At the transition-state theory on rev-vdW-DF2 on r²SCAN+rVV10 geometries level, one Ar atom in glassy SiO2 (remark: not checked against measurements; a learned potential made the glass; uncertain by an order of magnitude or more) shows a log10 of the permeability in mol/(m s Pa) (dilute gas, 25 °C, median over 5 cells) of -35.5, a log10 of the permeability in mol/(m s Pa) (dilute gas, 200 °C, median over 5 cells) of -27.6, a log10 of the permeability in mol/(m s Pa) (dilute gas, 400 °C, median over 5 cells) of -23.6 and a log10 of the permeability in mol/(m s Pa) (dilute gas, 900 °C, median over 5 cells) of -19.6.